Simulation summary

Within DFT-HSE06, a (101)-oriented surface of intermetallic W3Cr2 [P4/mmm] (11.9 Å film) is found to have an E_vac − EF of 4.3 eV.

A (110)-oriented surface of intermetallic CoPtCu2 [P4mm] (5.6 Å film) was studied in DFT-HSE06, where its DOS within ~0.2 eV of EF equals 0.319 states/eV per atom, its spin polarisation in the vicinity of the Fermi level equals -18.79 % and its largest local magnetic moment (spin contribution) equals 2.332 Bohr magnetons.

Mg2ZnO3 (magnesium zinc oxide) [P4/nmm] was studied in MS1 (remark: doubtful: it includes the strain energy of another functional's geometry), where its ΔEf equals -2.3 eV per atom.

Within r²SCAN+rVV10, Te-site I (site 2 of 4) in Mo3 Nb1 Se4 Te4 [P3m1] (6.25% I) is found to have a unit-cell parameter a of 3.459 Å, a unit cell dimension c of 27.17 Å, a ⟨d⟩ from the doped site to its 3 NNs of 2.827 Å and a relative change in volume per atom of 0.154 %.

Sb-site Mn (site 1 of 3) in Sb1 Te1 [P-3m1] (1 in 18) was studied in r²SCAN+D3(BJ), where its unit-cell parameter a equals 4.267 Å, its unit cell dimension c equals 24.05 Å, its ⟨d⟩ from the doped site to its 6 NNs equals 2.928 Å and its relative change in volume per atom equals -1.269 %.

A (010)-oriented surface of intermetallic Ru3NiAl6 [Amm2] (6.5 Å film) was studied in DFT-r2SCAN, where its calculated energy gap equals 0.0 eV.

Ti2Te3 [C2/m] was studied in LDA (VWN), where its DOS within ~0.2 eV of EF equals 0.892 states/eV per atom.

Nb substituting for Zr in ScZrF6 [Fm-3m] (1 in 4) was studied in MS-PBEl, where its DOS within ~0.4 eV of EF equals 0.647 states/eV per atom.

Pb2CdSSe2 [C2] was studied in DFT-PBEsol (remark: doubtful: it relaxed to a cell whose proportions differ from the given one's by over 8%), where its me* equals 0.17 m0.

Al3 Ga1 S2 Se2 Te2 [P1] was studied in HSE12, where its calculated energy gap equals 3.0 eV.

Pd-site Ru in palladium diselenide [Pbca] (1 in 8) was studied in DFT-PBEsol, where its unit-cell parameter a equals 6.124 Å, its unit-cell parameter b equals 6.121 Å, its unit cell dimension c equals 6.122 Å, its ⟨d⟩ from the doped site to its 6 NNs equals 2.470 Å and its relative change in volume per atom equals -0.862 %.

Within DFT-HSE06, a (100)-oriented surface of CdHg2S3 (cadmium mercury sulfide) [Imm2] (4.1 Å film) is found to have an ionization potential of 6.2 eV.

intermetallic ScZr2Ni2 [P4/mbm] was studied in vdW-DF3-opt2, where its calculated energy gap equals 0.0 eV.

A (001) slab of intermetallic Pt2Cu (about 11 Å thick) was studied in vdW-DF3-opt1, where its E_vac − EF equals 6.0 eV.

Re substituting for Ge in Fe3Ge [Pm-3m] (1 in 8) was studied in DFT-PBEsol (remark: doubtful), where its DOS within ~0.4 eV of EF equals 0.992 states/eV per atom, its spin polarisation in the vicinity of the Fermi level equals -41.17 %, its net spin magnetisation per cell equals 46.01 Bohr magnetons and its largest local magnetic moment (spin contribution) equals 2.134 Bohr magnetons.

A neutral W-on-Si antisite (next to 1 Mo, 4 Nb and 5 Si) in Nb2WMoSi8 [Cmm2] (36-atom cell) was studied in DFT-r2SCAN, where its average outward movement of the atoms coordinating the defect site equals 0.025 Å and its maximum host-atom displacement Δr_max equals 0.062 Å.

Sc substituting for Ti in Ti6Co7Al16 [Fm-3m] (1 in 6) was studied in DFT-r2SCAN, where its DOS within ~0.4 eV of EF equals 0.551 states/eV per atom, its spin polarisation in the vicinity of the Fermi level equals -10.99 %, its net spin magnetisation per cell equals 4.28 Bohr magnetons and its largest local magnetic moment (spin contribution) equals 0.459 Bohr magnetons.

Mn substituting for Ni in CuNiO2 [P63/mmc] (1 in 8) was studied in DFT-r2SCAN, where its DOS within ~0.4 eV of EF equals 0.367 states/eV per atom, its spin polarisation in the vicinity of the Fermi level equals 91.90 %, its net spin magnetisation per cell equals 11 Bohr magnetons and its largest local magnetic moment (spin contribution) equals 2.955 Bohr magnetons.

Sn-site In in HfTaSn2S8 (hafnium tantalum tin sulfide) [C2/m] (1 in 4) was studied in DFT (LDA), where its DOS within ~0.4 eV of EF equals 0.318 states/eV per atom.

Al5As4Sb [Cm] was studied in DFT-HSE06, where its calculated widest DOS gap near the Fermi level EF equals 1.687 eV and its calculated electronic gap between occupied and empty levels equals 1.687 eV.

Within HSE12s, a (100)-oriented surface of Ag2 S1 Te1 [Cmc2_1] (6.7 Å film) (remark: doubtful: this k-mesh is coarse for a metal) is found to have an electron affinity (EA) of 4.0 eV.

Within DFT-PBEsol, intermetallic SrAg3Ga4 [P4/mmm] is found to have a theoretical density of 6.988 g/cm^3, an average distance from each atom to its closest neighbor of 2.724 Å and a mean bond length at the Ag site for 5-fold coordination of 2.646 Å.

A (001) slab of intermetallic Au3In (about 10 Å thick, with Sn for the outermost In) was studied in DFT-PBEsol, where its E_vac − EF equals 4.7 eV.

Within DFT-PBEsol, K2LiBP2 [C2/m] is found to have a harmonic average of the effective mass of holes over crystal directions of 0.794 m0, an arithmetic mean of the Voigt and Reuss shear moduli of 12.08 GPa, an E_VRH of 31.03 GPa, a highest Γ-point phonon frequency of the simulation cell of 1143 cm-1, a Poisson's ratio (Voigt–Reuss–Hill average) of 0.285 and a longitudinal wave speed cL in a polycrystal of 4.678 km/s.